First-principles data

With RPBE//rev-vdW-DF2, we obtain for Ta(NH<sub>2</sub>)Br<sub>3</sub>* + HBr* formation from Ta(HBr)(NH<sub>2</sub>)Br<sub>3</sub>* on the (10-11) plane of ε-TaN with a terminating N layer (remark: no saddle was found on the path; the top lies below the separated reactants or products) an energy of the proposed path's top above the adsorbed reactant of -0.24 eV.